Simulation summary

La2InGaO6 (R-3, #148) by LAK (remark: doubtful: it includes the strain energy of another functional's geometry) => formation energy per atom -3.0 eV atom⁻¹
K2NaInI4 (P2/m) by r2SCAN+rVV10 => formation energy per atom -1.5 eV atom⁻¹
KTlGe (P-6m2) by PBEsol+D3(BJ) => formation energy per atom 0.0 eV atom⁻¹
Cu2Sb (P4/nmm) by DFT-PBEsol => formation energy per atom 0.0 eV atom⁻¹ [experimental value: formation enthalpy -12.6 kJ/mol (γ)]
LiHgN (R3m, #160) by DFT (LDA) => formation energy per atom -0.5 eV atom⁻¹
CdZnHg2SeTe3 (Cm, #8) by DFT-PBEsol => formation energy per atom -0.3 eV atom⁻¹
In2BPSb2 (I-4m2, #119) by DFT-r2SCAN => formation energy per atom 0.1 eV atom⁻¹
Mg5O2Te3 (I-4m2) by DFT-PBEsol => formation energy per atom -1.4 eV atom⁻¹
ZrRuAu2 (P4/mmm, #123) by OFR2 (remark: doubtful: it includes the strain energy of another functional's geometry) => formation energy per atom -0.4 eV atom⁻¹
KYTe2 (P-3m1, #164) by DFT-PBEsol => formation energy per atom -1.4 eV atom⁻¹
HfNbFe (Imma, #74) by AM05 (remark: doubtful: it includes the strain energy of another functional's geometry) => formation energy per atom -0.2 eV atom⁻¹
WNbS2Se2 (P3m1, #156) by rVV10 => formation energy per atom -0.8 eV atom⁻¹
CuZr2Sb3 (P-4m2, #115) by LAK => formation energy per atom -0.4 eV atom⁻¹
ScInN2 (P4/nmm) by DFT-PBEsol => formation energy per atom -1.0 eV atom⁻¹
YTaN2 (P63/mmc) by r2SCAN+SOC => formation energy per atom -1.6 eV atom⁻¹
sodium orthophosphate (I-42m, #121) by SevenNet-0 (machine-learned potential) => formation energy per atom -2.2 eV atom⁻¹ [experimental value: Na3PO4 (P-421c): formation enthalpy -1917.4 kJ/mol (298 K)]
Li2SnGeS4 (I-42m, #121) by DFT-HSE06 => formation energy per atom -0.8 eV atom⁻¹
VSn2Se6 (R-3, #148) by rVV10 (remark: not the ground state; doubtful) => formation energy per atom -0.4 eV atom⁻¹
Ir3Pb2Al (P4/mmm, #123) by PET-OMAD-S (machine-learned potential) => formation energy per atom 0.1 eV atom⁻¹
KLiAg3NBr2 (R3m) by DFT-r2SCAN => formation energy per atom -0.4 eV atom⁻¹
Ta2ZrMoP4 (P3m1, #156) by DFT-r2SCAN => formation energy per atom -1.0 eV atom⁻¹
TaSbV2O10 (Amm2) by DFT-PBEsol => formation energy per atom -2.1 eV atom⁻¹
LiSb3O4I2 (Amm2, #38) by DFT-r2SCAN => formation energy per atom -1.3 eV atom⁻¹
Ti2RhPtGe2 (P-6m2) by DFT-r2SCAN => formation energy per atom -0.8 eV atom⁻¹
TiAlCu2 (P4/nmm, #129) by optPBE-vdW => formation energy per atom -0.2 eV atom⁻¹
ZnZr3N4 (I4/mmm, #139) by DFT-r2SCAN => formation energy per atom -1.5 eV atom⁻¹
CsCdTlF4 (I4mm, #107) by PET-MAD-S 1.6 (machine-learned potential) => formation energy per atom -2.5 eV atom⁻¹
W5Ru3 (Cmmm, #65) by WC (remark: doubtful: it includes the strain energy of another functional's geometry) => formation energy per atom 0.1 eV atom⁻¹
Zn3S2Se (Imm2, #44) by SCAN (remark: doubtful: it includes the strain energy of another functional's geometry) => formation energy per atom -0.9 eV atom⁻¹
La2RuAg (P21/m) by vdW-DF-C09 => formation energy per atom -0.2 eV atom⁻¹
caesium tetrachlorozincate (I4/mmm, #139) by DFT-HSE06 => formation energy per atom -1.8 eV atom⁻¹ [experimental value: Cs2ZnCl4 (Pnma): formation enthalpy -1340.5 kJ/mol, or -1.9847 eV/atom (298.2 K, solution calorimetry)]
Ba2Sr2Ag (P4/mmm) by rMS-RPBEl => formation energy per atom -0.1 eV atom⁻¹